First-principles data

H<sub>2</sub>OF<sub>3</sub> [P2] was studied in BSE on r²SCAN, where its O K-edge linear dichroism equals 10.608 Mb and its energy of the first O K-edge peak below the conduction band minimum (BSE) equals 8.0 eV.